First-principles data

Calculations on CaSrBaH4F2 (#107) with r2SCAN yield a G of 26 GPa and an elastic modulus (E) of 65 GPa. With r2SCAN, we obtain for MgLi2O2 (#164) a G of 92 GPa and an elastic modulus (E) of 219 GPa. With r2SCAN, we obtain for HfZr3Sn4O12 (Pc) a G of 35 GPa and an elastic modulus (E) of 84 GPa. With r2SCAN, we obtain for PaGdO4 (#123) a G of 87 GPa and an elastic modulus (E) of 229 GPa. Calculations on ZnSnN2 (P31m) with r²SCAN+rVV10 yield a G of 67 GPa and an elastic modulus (E) of 175 GPa. Calculations on Sc5Te4Se4 (#2) with r²SCAN+rVV10 yield a G of 21 GPa and an elastic modulus (E) of 54 GPa. Calculations on K3BaTa2W2O12 (Pn-3m) with r2SCAN yield a G of 128 GPa and an elastic modulus (E) of 320 GPa. With r2SCAN, we obtain for Ti10Ge5N18 (#8) a G of 105 GPa and an elastic modulus (E) of 263 GPa.